| compound | symmetry | method | bulk elastic modulus [GPa] |
|---|---|---|---|
| ordered NaAgSe0.5Te0.5 | P-6m2 | PET-OMAD-S (machine-learned potential) | 34 |
| K2NaI3 | Immm | PET-OMat-S (machine-learned potential) | 11 |
| SnPb3Ge8 | Cm | DFT (r2SCAN) | 50 |
| CaGe2Si2 | P63/mmc | DFT (PBEsol) | 58 |